Calculated properties

Rb3NbO4 (I-42m), +4.5% biaxial strain in the (100) plane by GW (G0W0 from PBEsol) -> theoretical VBM–CBM gap 4.91 eV
tetragonal HfTiCu (P4/nmm), -0.75% equibiaxial strain in (110) by OFR2 -> theoretical VBM–CBM gap 0.00 eV
orthorhombic Mg2TiSiN4 (Pmn21), +1.5% equibiaxial strain in (001) by r2SCAN -> theoretical VBM–CBM gap 2.95 eV
tetragonal MnFeSe2 (P-4m2), uniaxial strain ε = +1.5% along [001] by TM -> theoretical VBM–CBM gap 0.00 eV
monoclinic Ag6Ge2O7 (P21), uniaxial strain ε = +1% along [001] by HSE06 -> theoretical VBM–CBM gap 1.18 eV
tetragonal Ti5W4Ir (P4/mmm) by r2SCAN -> theoretical VBM–CBM gap 0.00 eV
monoclinic ordered GeTe0.2Se0.8 (C2/m), under 3 GPa pressure by PBEsol -> theoretical VBM–CBM gap 0.00 eV
rock-salt ZnSe by HSE06+D3(BJ) -> theoretical VBM–CBM gap 0.00 eV; vs expt.: ZnSe (zincblende, F-43m): band gap 2.82 eV (direct)
tetragonal ReNi4 (I4/m) by HISS+SOC -> theoretical VBM–CBM gap 0.00 eV
monoclinic PbC2O4 (C2/c), +1.6% equibiaxial strain in (010) by sX-LDA -> theoretical VBM–CBM gap 4.18 eV
monoclinic ordered HfSe1.25S0.75 (Pm), ordering with Pm symmetry, 33% of pairs unlike by HSE06+D3 -> theoretical VBM–CBM gap 1.15 eV
trigonal BaAgAlF6 (P312), under 1.5 GPa pressure by GW (G0W0 from HSE06) -> theoretical VBM–CBM gap 7.22 eV
Sr2TaNO3 (Immm), +3% biaxial strain in the (001) plane by RS-DDH -> theoretical VBM–CBM gap 1.86 eV
orthorhombic ordered In0.4Ga0.6As (Imm2), (001) biaxial strain, ε∥ = +3%, ε⊥ = 0 by revPBE0 -> theoretical VBM–CBM gap 0.82 eV; vs expt.: In0.4Ga0.6As (alloy, F-43m): band gap 0.9 eV (polycrystal, direct, n-type, extrapolated to 0 K, optical absorption)
triclinic C16H11IO (P1) by PBE0-1/3 -> theoretical VBM–CBM gap 4.18 eV
1T-VS2 (P-3m1), -1.5% biaxial strain in the (10-10) plane by PBEsol+DMFT -> theoretical VBM–CBM gap 0.00 eV